Simulation summary

Task: estimate the r2SCAN+rVV10 result for SiMe3(NMe2) adsorbed on amorphous SiO2 with 4.1 Si-CH3 per nm² (coverage 0.69 per nm², intact) (remark: not checked against measurements; one small patch, and a learned potential made the glass).
Answer: Ead (negative values indicate attraction to the surface) -0.61 eV

Q: What does RPBE-D3//r2SCAN+rVV10 give for GaCl3 adsorbed on fluorinated monoclinic HfO2(-111), with 18.3 F per nm² (coverage 0.76 per nm², intact) (remark: not checked against measurements; counts from the monomer, though the vapour can be largely dimers; the surface is metastable, as it has a lower form; a bond of the surface opens)?
A: The Ead (negative values indicate attraction to the surface) is -0.46 eV.

Task: estimate the rev-vdW-DF2//r2SCAN+rVV10 result for Si(100)-(2×1) with one OH and one H on each dimer (OH all on the same side of the row) and adsorbed ClF3 (coverage 0.85 per nm², intact) (remark: not checked against measurements; at best metastable, as a reacted form is lower in r2SCAN+rVV10).
Answer: Ead (negative values indicate attraction to the surface) -0.76 eV

Task: estimate the HSE06-D3//r2SCAN+rVV10 result for tBuOH adsorbed on hydroxylated α-Al2O3(0001), with 15.3 bridging OH per nm² (coverage 0.73 per nm², intact) (remark: not checked against measurements).
Answer: Ead (negative values indicate attraction to the surface) -0.87 eV